Calculations on amorphous Ge₂₆Te₅₀Se₂₄ (at.%) with r2SCAN with HSE06's shift (remark: a learned potential made the glass) yield a refractive index n at λ = 1550 nm of 3.628.

With r2SCAN+rVV10, we obtain for amorphous Si₀.₉Al₀.₁O₀.₂₄₉N₁.₁₃₄ (remark: a learned potential made the glass) a mass per unit volume of 3.032 g/cm³, a Young's modulus E of 239 GPa, an average cation coordination number of 4.06, an average bond length d_avg of 1.743 Å and a formation energy of -1.39 eV atom⁻¹.

Calculations on amorphous Ge10Se90 with r2SCAN with HSE06's shift (remark: a learned potential made the glass; this method failed a lab check: Tauc gap, between like materials) yield a theoretical Tauc bandgap E_g of 1.58 eV.

With r2SCAN, we obtain for amorphous Co₇₁Zr₇B₂₂ (at.%) (remark: a learned potential made the glass) a mass per unit volume of 8.093 g/cm³, an average coordination number of 12.0, an average bond length d_avg of 2.444 Å and a formation energy of -0.0569 eV atom⁻¹.

With r2SCAN with HSE06's shift, we obtain for amorphous Ge₂₅Sb₂₀Te₄₁Se₁₄ (at.%) (remark: a learned potential made the glass; this method failed a lab check: Tauc gap, between like materials) a theoretical Tauc bandgap E_g of 0.576 eV.

With HSE06, we obtain for amorphous Ga₇Ge₃₄As₁₁S₄₈ (at.%) (remark: a learned potential made the glass) a theoretical bandgap without tail states of 2.23 eV.

With r2SCAN with HSE06's shift, we obtain for amorphous Si₀.₅B₀.₂₂Mg₀.₁₈Al₀.₁O₁.₂₀₇N₀.₃₀₂ (remark: a learned potential made the glass) a theoretical Tauc bandgap E_g of 5.34 eV and a refractive index n at λ = 633 nm of 1.633.

With r2SCAN+rVV10, we obtain for amorphous Si14Ge8Te42S36 (remark: a learned potential made the glass) a mass per unit volume of 3.894 g/cm³, a Young's modulus E of 16.0 GPa, an average coordination number of 2.49, an average bond length d_avg of 2.409 Å and a formation energy of -0.249 eV atom⁻¹.

With r2SCAN+rVV10, we obtain for amorphous (SiO₂)₀.₇₇₃(B₂O₃)₀.₂₂₇ (remark: a learned potential made the glass) a mass per unit volume of 2.085 g/cm³, an average cation coordination number of 3.62, an average bond length d_avg of 1.541 Å and a formation energy of -2.82 eV atom⁻¹.

With a learned potential, we obtain for amorphous Ge₁₅S₈₅ (at.%) a density (d) of 2.222 g/cm³, a total atom concentration of 35.09 atoms/nm³ and an average coordination number of 2.302.

With r2SCAN with HSE06's shift, we obtain for amorphous Hf62La38 oxynitride with 22% N (remark: a learned potential made the glass) a theoretical Tauc bandgap E_g of 3.66 eV and a refractive index n at λ = 633 nm of 2.251.

With r2SCAN+rVV10, we obtain for amorphous (PbO)₀.₅₄₁(Bi₂O₃)₀.₀₈₁(WO₃)₀.₁₀₈(TeO₂)₀.₂₇ (remark: a learned potential made the glass) a mass per unit volume of 7.592 g/cm³, a Young's modulus E of 34.6 GPa, an average cation coordination number of 4.72, an average bond length d_avg of 2.268 Å and a formation energy of -1.43 eV atom⁻¹.

With HSE06, we obtain for amorphous La₀.₅Si₀.₃₇Ta₀.₁₃O₁.₃₂N₀.₃₃ (remark: a learned potential made the glass) a theoretical E_g (with band tails) of 4.18 eV.

Calculations on amorphous Si50B44Al6 oxide with r2SCAN with HSE06's shift (remark: a learned potential made the glass) yield a theoretical Tauc bandgap E_g of 8.08 eV and a refractive index n at λ = 633 nm of 1.467.

Calculations on amorphous (SiO₂)₀.₅₂(Al₂O₃)₀.₂₅₄(MgO)₀.₂₂₆ with a learned potential yield a density (d) of 2.579 g/cm³, a total atom concentration of 76.94 atoms/nm³ and an average cation coordination number of 4.251.

Calculations on amorphous (HfO₂)₀.₆₆₇(La₂O₃)₀.₃₃₃ with r2SCAN with HSE06's shift (remark: a learned potential made the glass) yield a theoretical Tauc bandgap E_g of 5.41 eV and a refractive index n at λ = 633 nm of 2.064.